crystal & system & method & remark & C_Q(¹¹⁵In) [MHz] \\
\hline
amorphous multicomponent oxide with In, Ga and Zn cations in a mole ratio of 3:1:2 & In atom (bonded to 6 O at 2.09 to 2.22 Å), defect-free, quenched sample 2 & r2SCAN with semicore states & such values missed their lab check, which had only other elements; a learned potential made the glass & -164 \\